{"compound": "tetragonal GaPdRuZr", "space_group": "I4̄m2, #119", "system": "neutral vacant Ru site (Va(Ru)), 32 atoms per supercell, pure elements as reference", "method": "HSE06", "remark": "doubtful: it includes the strain energy of another functional's geometry", "defect formation enthalpy ΔH_f [eV]": 1.5}